{"compound": "F interstitial at the Σ3 (112)[1-10] symmetric tilt grain boundary in CsCl-type RuAl", "system": "ground-state interstitial site, Γ = 1/0.87 atoms/nm²", "method": "DFT (r2SCAN)", "remark": "not checked against measurements; the host has moments that may be an artifact", "energy change on segregation from an interstitial site in bulk RuAl (negative if energetically favourable) [eV]": -1.40}